* α-cristobalite SiO2(101) with 4.9 single silanols per nm², band of the O-H stretch of weakly hydrogen-bonded OH bonded to Si (2 modes per cell) at the reacting site before the step O-HfCl3* + HCOOH → O-HfCl2(O2CH)* + HCl (earlier: HfCl4 binds at O-H and loses Cl as HCl), 1.6 nm² cell: DFT (PBEsol) mean length of the stretching bonds 0.978 Å